Calculated properties

compound & system & theory & remark & mean nearest-neighbor distance of As [Å] & displacement of As from the lattice site [Å] & mean nearest-neighbor distance of the replaced atom in the undoped host [Å] & mean linear lattice strain if the cell were freed [%] & lattice strain along c if the cell were freed [%] & lattice strain perpendicular to c if the cell were freed [%] \\
\hline
γ-InSe (R3m) with As on 6.25% of the Se sites (1.1×10²¹ cm⁻³) & bulk layered crystal, periodic array of neutral dopants, site beside 3 In (in its layer's lower half, along z), at the undoped r2SCAN+rVV10 lattice, site symmetry 3m & r2SCAN+rVV10 & not checked against measurements; another form is close in energy, and other methods may prefer it & 2.581 & 0.09 & 2.645 & -0.209 & -2.079 & 0.726 \\